Calculated properties

According to r2SCAN meta-GGA, orthorhombic Cr5 Mo1 (Cmmm) has a width of the photon-energy interval showing hyperbolic behaviour of 0.00 eV, a CIELAB chroma of 0.0, a lightness in CIE L*a*b* colour space of 80.3, a CIE a* of 0.00, a color coordinate b* of 0.0 and a minimum plasma energy over polarizations of 2.92 eV.

According to r²SCAN+rVV10, tetragonal Ta3 W2 (I4/mmm) has a width of the photon-energy interval showing hyperbolic behaviour of 0.00 eV, a CIELAB chroma of 3, a lightness in CIE L*a*b* colour space of 78, a CIE a* of 0.00, a color coordinate b* of 3 and a minimum plasma energy over polarizations of 6.13 eV.

According to r2SCAN meta-GGA, rhombohedral ordered Ta0.5Nb0.5C (R-3m) has a width of the photon-energy interval showing hyperbolic behaviour of 0.00 eV, a CIELAB chroma of 21, a lightness in CIE L*a*b* colour space of 75, a CIE a* of 5, a color coordinate b* of 20 and a minimum plasma energy over polarizations of 6.83 eV.

According to r2SCAN meta-GGA, TaCo3Ga2 (P-3m1) has a width of the photon-energy interval showing hyperbolic behaviour of 0.00 eV, a CIELAB chroma of 1, a lightness in CIE L*a*b* colour space of 75, a CIE a* of 1, a color coordinate b* of -1 and a minimum plasma energy over polarizations of 2.06 eV.

According to r2SCAN meta-GGA, monoclinic Ni3 Si2 Y1 (C2/m) has a width of the photon-energy interval showing hyperbolic behaviour of 0.00 eV, a CIELAB chroma of 8, a lightness in CIE L*a*b* colour space of 77, a CIE a* of 1, a color coordinate b* of 8 and a minimum plasma energy over polarizations of 2.45 eV.

According to r2SCAN meta-GGA, cubic Co2 Si1 Ti1 (Fm-3m) has a width of the photon-energy interval showing hyperbolic behaviour of 0.00 eV, a CIELAB chroma of 9, a lightness in CIE L*a*b* colour space of 74, a CIE a* of -1, a color coordinate b* of -9 and a minimum plasma energy over polarizations of 2.98 eV.

According to r2SCAN meta-GGA, tetragonal La1 Mg4 Zn2 (P42/mnm) has a width of the photon-energy interval showing hyperbolic behaviour of 0.00 eV, a CIELAB chroma of 8, a lightness in CIE L*a*b* colour space of 88, a CIE a* of -1, a color coordinate b* of 8 and a minimum plasma energy over polarizations of 3.26 eV.

At the r2SCAN meta-GGA level, monoclinic Ir1 Rh2 Te6 (C2/m) shows a width of the photon-energy interval showing hyperbolic behaviour of 0.05 eV, a CIELAB chroma of 2, a lightness in CIE L*a*b* colour space of 78, a CIE a* of 0.00, a color coordinate b* of -1 and a minimum plasma energy over polarizations of 1.06 eV.

According to r2SCAN meta-GGA, orthorhombic Fe1 Si1 U1 (Pnma) has a width of the photon-energy interval showing hyperbolic behaviour of 0.00 eV, a CIELAB chroma of 2, a lightness in CIE L*a*b* colour space of 78, a CIE a* of 1, a color coordinate b* of 1 and a minimum plasma energy over polarizations of 2.24 eV.

According to r²SCAN+rVV10, monoclinic Cu2 Te3 Zr1 (C2/m) has a width of the photon-energy interval showing hyperbolic behaviour of 0.00 eV, a CIELAB chroma of 2, a lightness in CIE L*a*b* colour space of 70, a CIE a* of 0.00, a color coordinate b* of 2 and a solar-weighted absorptance of a planar surface of 61 %.

According to r²SCAN+rVV10, trigonal Bi2 In2 S5 (P-3m1) has a width of the photon-energy interval showing hyperbolic behaviour of 0.00 eV, a CIELAB chroma of 3, a lightness in CIE L*a*b* colour space of 70, a CIE a* of 2, a color coordinate b* of 3 and a solar-weighted absorptance of a planar surface of 59 %.

According to r²SCAN+rVV10, cubic Co3 Ni13 (Im-3m) has a width of the photon-energy interval showing hyperbolic behaviour of 0.00 eV, a CIELAB chroma of 3, a lightness in CIE L*a*b* colour space of 85, a CIE a* of 1, a color coordinate b* of -2 and a minimum plasma energy over polarizations of 6.44 eV.